Compound	Functional	Remark	Log10 of the forward rate constant in s⁻¹ (200 °C, per site at unit coverages)	Log10 of the forward rate constant in s⁻¹ (300 °C, per site at unit coverages)	Log10 of the forward rate constant in s⁻¹ (400 °C, per site at unit coverages)	Log10 of the backward rate constant in s⁻¹ (300 °C, per site at unit coverages)
the reaction MoHOF3* + H* → MoOF3* + H2* on Mo(110)	harmonic transition-state theory on RPBE//rev-vdW-DF2	only an estimate, as no saddle converged	4.5	6.2	7.3	5.7